First-principles data

r2SCAN meta-GGA run on grain-boundary N in fcc Cu (Σ13 symmetric tilt, plane (510), axis [001]), interstitial, 3.07 solute atoms per nm² finished: shortest N-Cu distance = 1.87 Å, Bader charge of the N solute = -1.26 e, expansion normal to the boundary, relative to the clean one = 0.13 Å